First-principles data

According to DFT (r2SCAN), a neutral Ag vacancy in Ag4(SO4)Te (P213) (Ag-rich) has a formation enthalpy of 1.14 eV.

At the r²SCAN+rVV10 level, SrGeOSe2 (P212121) shows an E_f of -1.66 eV atom⁻¹.

According to DFT (r2SCAN), GaMn2O6 (P42/mnm) has a ρ_calc of 5.40 g/cm³, an E_compound − E_competing phases of 106 meV atom⁻¹, a crystal binding energy relative to isolated atoms of 4.74 eV atom⁻¹ and a D(E_F) of 0.52 per eV per atom.

At the DFT (r2SCAN) level, the (110) surface plane of β-AlAgO2 shows a surface energy σ of 1.16 J/m2.

According to DFT (r2SCAN), Co14Th2B (P42/mnm) has a bulk modulus B of 167 GPa.

At the r²SCAN, with faces that a learned potential relaxed and DFT didn't level, Ti4GeC3 (R-3m) (face: (0 1 8)) shows a nanoparticle formation energy ΔE_f at a size of 5 nm, using slab models relaxed only with a machine-learned interatomic potential of -0.718 eV atom⁻¹.

At the DFT (r2SCAN) level, the (0001) surface plane of AlCoThH2 (P63/mmc) shows a surface energy σ of 1.38 J/m2.

At the DFT (PBEsol) level, Hf7N7Te3 (P-6m2) shows an atomic volume of 15.8 Å3/atom.

According to r²SCAN+U+rVV10, V7RuAu8O32 (Cmm2) has a largest atomic magnetic moment of 1.16 μB, a saturation magnetic polarisation J_s of 0.00 T and an E(lowest non-FM order) − E(FM) of -15.2 meV per magnetic atom.

According to DFT (r2SCAN), the (110) surface plane of CuTe (F-43m) (slab: large) has a H adsorption energy (r2SCAN) of 0.26 eV, an E_ads of CO (r2SCAN) of -0.49 eV and an atomic hydrogen adsorption energy minus CO adsorption energy from the r²SCAN meta-GGA of 0.74 eV.

At the DFT (r2SCAN) level, RhTiLiGe (F-43m) shows an E_f of -0.77 eV atom⁻¹.

At the DFT (r2SCAN) level, the (001) surface of HfMo7 (C2/m) shows a surface energy σ of 2.99 J/m2.

According to hybrid DFT (HSE06), Zn2As2O7 (C2/c) has a computed band gap of 4.17 eV.

According to DFT (r2SCAN), HfZnMgO4 (P4122) has a shear elastic modulus of 76 GPa and a Young's modulus of 195 GPa.

According to DD-r²SCANH with spin-orbit coupling, BiAlAsO6B (P1) has a computed band gap of 5.58 eV.

At the DFT (PBEsol) level, the (001) surface plane of Al2Ti (C2/m) shows a surface energy σ of 1.57 J/m2.